Computed values

DFT (r2SCAN) predicts that CuAl2PN4 (Pnma, orthorhombic) has a ρ of 4.17 g/cm^3, an E_compound − E_competing phases of 34 meV/atom and an atomization energy per atom of 5.17 eV per atom. DFT (PBE) predicts that Co6Fe3S8 (R-3m, rhombohedral) has a ρ of 5.48 g/cm^3, an E_compound − E_competing phases of 35 meV/atom, an atomization energy per atom of 4.53 eV per atom and a total DOS at the Fermi energy of 0.63 per eV per atom.